orthorhombic nickel monosilicide (space group Pnma, #62), randomly distributed B_Si substitutional defects, 24% of Si sites, equivalent to 12.0 per 100 total lattice sites; PBEsol (remark: a cell changed shape, which a film might not allow); typical distance from B to the nearest B 2.92 Å; typical distance from B to the nearest Si 2.40 Å; typical distance from B to the nearest Ni 2.08 Å; typical distance from Si to the nearest Si 2.55 Å; typical distance from Si to the nearest Ni 2.25 Å; typical distance from Ni to the nearest Ni 2.51 Å
amorphous Ru65B35, melt-quenched; PBEsol (remark: a learned potential made the glass); typical distance from B to the nearest B 1.92 Å; typical distance from B to the nearest Ru 2.11 Å; typical distance from Ru to the nearest Ru 2.59 Å
Al (space group Fm-3m), randomly placed interstitial B atoms, 2.9 per 100 lattice sites; PBEsol; typical distance from B to the nearest B 5.31 Å; typical distance from B to the nearest Al 2.12 Å; typical distance from Al to the nearest Al 2.78 Å